First-principles data

Within GGA-PBEsol, a Ta$_4$IrCo(101) slab [P4/mcc] (film thickness 7.8 Å) is found to have a DOS within ~0.2 eV of E$_F$ of 1.030 states/eV per atom. Within HSE06 hybrid DFT, the (100) surface of Sc2InN3 [P4/nmm] (6.4 Å film) is found to have an electron affinity (EA) of 3.19 eV. Within PET-OMat-S (machine-learned potential), B substituting for Ge in Mg2GeO4 [Fd-3m] (1 in 8) is found to have a substitution energy E$_{sub}$ of 2.01 eV. Within GGA-PBEsol, HfTiTe$_3$ [P2$_1$/m] is found to have an E$_{form}$ of -0.77 eV/atom. Within r2SCAN meta-GGA, a Ti atom occupying an In lattice site (Ti$_{\mathrm{In}}$) in InSbF$_6$ [C2/m] (1-in-4 replacement) is found to have a computed largest energy gap near the Fermi level of 2.824 eV and a computed energy gap between occupied and unoccupied states of 0.726 eV. A neutral Rh-on-Au antisite (next to 5 Au and 5 Hf) in Hf2RhAu3 [P4mm] (24-atom cell, from the pure elements) was studied in r2SCAN meta-GGA (remark: doubtful), where its defect formation enthalpy ΔH$_f$ equals -0.69 eV. Within r2SCAN meta-GGA, Hf2Pt2InSb [I-42d] is found to have a unit cell dimension a of 6.334 Å, a unit-cell parameter c of 12.71 Å, a density ρ of 12.81 g/cc, an average nearest-neighbor distance of 2.734 Å and an average distance from In to its 10 nearest neighbors of 2.997 Å. Ti$_2$Si [I4/mcm] was studied in HSE12, where its computed VBM–CBM gap equals 0.00 eV. Within r2SCAN meta-GGA, V$_2$Au$_3$ [P4/nmm] is found to have a largest local spin magnetic moment μ$_{spin}$ of 2.058 μB. Within r2SCAN+SOC, a Hf atom occupying a Ta lattice site (Hf$_{\mathrm{Ta}}$) in TaW$_5$Mo$_3$ [P$\bar{1}$] (1-in-4 replacement) (remark: doubtful: it includes the strain energy of another functional's geometry) is found to have a substitution energy E$_{sub}$ of 0.38 eV. PdIn$_2$ [Fm$\bar{3}$m] was studied in MACE-MPA-0 (machine-learned potential), where its polycrystalline longitudinal sound velocity equals 3.439 km s⁻¹, its v$_t$ (polycrystal) equals 1.661 km s⁻¹ and its θ$_D$ from the mean sound velocity equals 196.4 K. Within GGA-PBEsol, Cs$_3$RbNi$_2$Bi$_4$ [Amm2] (remark: doubtful: the gap is so narrow that the bands may be crossed or inverted) is found to have a computed VBM–CBM gap of 0.03 eV. Within GGA-PBEsol, a neutral Ga-site vacancy (V$_{\mathrm{Ga}}$) (site 3 of 4) in InGa$_4$Al$_2$As$_7$ [R3m] (cell size N$_{atoms}$ = 42) is found to have a computed energy gap between occupied and unoccupied states of 0.000 eV. Within MS1, neutral N at an interstitial site (N$_{\mathrm{i}}$) in Ta$_2$PdC [R$\bar{3}$m] (cell size N$_{atoms}$ = 28) is found to have a DOS within ~0.4 eV of E$_F$ of 0.489 states/eV per atom. A Si atom occupying a Ge lattice site (Si$_{\mathrm{Ge}}$) (site 1 of 2) in Ag$_4$HgGe$_2$S$_7$ [Cc] (1-in-4 replacement) was studied in HSE06 hybrid DFT, where its substitution energy E$_{sub}$ equals -0.98 eV. PdCuIn$_2$Sn$_4$ [P2/m] was studied in GGA-PBEsol, where its V/N equals 23.5 Å³/atom.